* rock-salt SiC [Fm-3m]: optB88-vdW (remark: doubtful: it includes the strain energy of another functional's geometry) relative energy E_rel (reference: R3m structure) 831.8 meV atom⁻¹